First-principles data

HSE06 predicts that ordered Cd0.5Zn0.5Te in No. 122 has a computed least direct gap of 1.79 eV and a computed band gap with spin-orbit coupling of 1.49 eV.